formula & case & method & remark & magnesium-25 quadrupole coupling constant eQV_zz/h [MHz] & atomic spin population (Voronoi partitioning) [electrons] \\
\hline
MgO & Ga substitutional on Mg, charge 0, spin 1/2, about Oh symmetry, nucleus: Mg with 6 O at 2.10 Å, 5.95 Å from the atom with the most spin, mean of 12 alike & DD-PBE0 on HSE06 geometries & this charge is never the stable one & -0.16 & 0.001 \\